Q: What does DFT-LDA give for S_Sb in Ga4GeSb2Se (space group #121) (sublattice concentration 1/10) (remark: doubtful: it includes the strain energy of another functional's geometry)?
A: The substitution energy is -0.79 eV.

Q: What does HSE give for Ag substituting for Cu in CuInCrS4 (space group Imma) (1 in 4)?
A: The substitution energy is 0.49 eV.

Q: What does r²SCAN give for Sb_S (site 4 of 5) in Zn5Cd2S5Se2 (space group #160) (sublattice concentration 1/15)?
A: The substitution energy is 3.23 eV.

Task: estimate the PET-OMAD-S (machine-learned potential) result for Ge_Sb (site 2 of 3) in PdRh3Ba2Sb4 (space group #21) (sublattice concentration 1/12).
Answer: substitution energy 0.20 eV